First-principles data

Calculations on an In atom (with a share of the trapped electrons; neighbours O at 2.14, 2.23, 2.24, 2.38 and 2.63 Å; nearest metal In at 2.80 Å; 5.23 Å from the defect) at an O vacancy holding one H (charge -1; as H on metal; the missing O was bonded to 2 In and 2 Ga; nearest metals Ga at 1.8 Å, Ga at 2.3 Å, In at 2.5 Å, Zn at 3.4 Å and In at 3.5 Å) in amorphous phase of InGaZnO4 (270 K/ps quench) with r²SCAN (remark: not checked against measurements; a learned potential made the glass; the structure isn't a minimum in HSE06; it may ionize in a larger cell; metals trap two of the electrons, and in HSE06 such forms are almost never as stable as charge +1; includes a lasting rearrangement of the glass; without the cell's charged background, about 0.2 eV higher per unit of positive charge; with the core hole its sign may differ) yield an initial-state contribution to the In 1s binding energy shift from the average over In atoms in the defect-free film of 0.38 eV and an initial-state indium 1s core-electron binding energy minus that of the same atom without the defect of -0.12 eV.